{"compound": "BiSeBr", "space_group": "P6₃mc", "method": "r2SCAN+rVV10", "nearest-neighbour bond length d(Bi–Se) [angstrom]": 2.84, "nearest-neighbour bond length d(Bi–Br) [angstrom]": 3.07}
{"compound": "PbNa₄O₄", "space_group": "P1̄", "method": "DFT (r2SCAN)", "nearest-neighbour bond length d(Pb–O) [angstrom]": 2.05, "nearest-neighbour bond length d(Na–O) [angstrom]": 2.28}
{"compound": "Sc₇NiBr₁₂", "space_group": "R3̄", "method": "r2SCAN+rVV10", "nearest-neighbour bond length d(Ni–Sc) [angstrom]": 2.43, "nearest-neighbour bond length d(Sc–Br) [angstrom]": 2.71}
{"compound": "LaBN₂", "space_group": "P1̄", "method": "DFT (r2SCAN)", "nearest-neighbour bond length d(B–N) [angstrom]": 1.44, "nearest-neighbour bond length d(La–N) [angstrom]": 2.40}
{"compound": "stannite-type ZnCu₂GeSe₄", "method": "DFT (r2SCAN)", "nearest-neighbour bond length d(Cu–Se) [angstrom]": 2.39, "nearest-neighbour bond length d(Ge–Se) [angstrom]": 2.41, "nearest-neighbour bond length d(Zn–Se) [angstrom]": 2.48}
{"compound": "NiW₂P₃", "space_group": "C2/m", "method": "DFT (r2SCAN)", "nearest-neighbour bond length d(Ni–P) [angstrom]": 2.24, "nearest-neighbour bond length d(W–P) [angstrom]": 2.41}
{"compound": "Cu2GeS3", "space_group": "Imm2", "method": "DFT (r2SCAN)", "nearest-neighbour bond length d(Ge–S) [angstrom]": 2.21, "nearest-neighbour bond length d(Cu–S) [angstrom]": 2.27}
{"compound": "alpha-MoZnO₄", "method": "DFT (r2SCAN)", "nearest-neighbour bond length d(Mo–O) [angstrom]": 1.73, "nearest-neighbour bond length d(Zn–O) [angstrom]": 1.94}
{"compound": "TiMn₂O₆", "space_group": "C2/m", "method": "r2SCAN+U+rVV10", "nearest-neighbour bond length d(Mn–O) [angstrom]": 1.90, "nearest-neighbour bond length d(Ti–O) [angstrom]": 1.95}
{"compound": "TiSnS4", "space_group": "C2/m", "method": "r2SCAN+rVV10", "nearest-neighbour bond length d(Ti–S) [angstrom]": 2.44, "nearest-neighbour bond length d(Sn–S) [angstrom]": 2.53}
{"compound": "MoO₈N₂", "space_group": "P2₁/c", "method": "r2SCAN+rVV10", "nearest-neighbour bond length d(N–O) [angstrom]": 1.18, "nearest-neighbour bond length d(Mo–O) [angstrom]": 1.67}
{"compound": "Ag3PdBr8", "space_group": "R-3m", "method": "r2SCAN+rVV10", "nearest-neighbour bond length d(Pd–Br) [angstrom]": 2.52, "nearest-neighbour bond length d(Ag–Br) [angstrom]": 2.66}
{"compound": "Nb₂Ca₂O₇", "space_group": "Fd3̄m", "method": "DFT (r2SCAN)", "nearest-neighbour bond length d(Nb–O) [angstrom]": 1.97, "nearest-neighbour bond length d(Ca–O) [angstrom]": 2.26}
{"compound": "Cr₄As₃", "space_group": "Cm", "method": "DFT (r2SCAN)", "nearest-neighbour bond length d(Cr–As) [angstrom]": 2.53}
{"compound": "chalcopyrite InCuSe₂", "method": "DFT (r2SCAN)", "nearest-neighbour bond length d(Cu–Se) [angstrom]": 2.42, "nearest-neighbour bond length d(In–Se) [angstrom]": 2.62}
{"compound": "IrY₃I₃", "space_group": "P2₁/m", "method": "r2SCAN+rVV10", "nearest-neighbour bond length d(Y–Ir) [angstrom]": 2.74, "nearest-neighbour bond length d(Y–I) [angstrom]": 3.11}